Calculated properties

Formula	Symmetry	System	Method	Remark	Result
Al3Ga5Te3Se5	No. 156	at a pressure of 1 GPa	r2SCAN+D3(BJ)	-	mean atomic volume 26.0 Å3/atom
Au5Al3	Cmmm	-	PBEsol	-	mean atomic volume 16.2 Å3/atom
YAgCuPb	F-43m	-	optPBE-vdW	-	mean atomic volume 21.6 Å3/atom
CrIBr2	C2	no spin	r2SCAN+rVV10	-	E − E(FM start) 2330 meV per Cr atom
Al3Co3MoW	No. 25	-	SevenNet-0 (machine-learned potential)	without LO-TO splitting	highest Γ-point phonon frequency 375 cm⁻¹
W3Si2	No. 127	(001) in-plane biaxial strain of +1%	PBEsol	-	N(E) within ~0.2 eV of EF 0.515 states/eV per atom; energy relative to the unstrained structure 2.652 meV per atom; average of the two in-plane principal stresses (tension taken as positive) 2.825 GPa
ZnCd5S2Te4	No. 156	-	HSE06	-	calculated Eg (direct) 1.040 eV
zirconium digermanide (ZrGe2)	No. 180	-	PET-OMat-S (machine-learned potential)	-	B0 104 GPa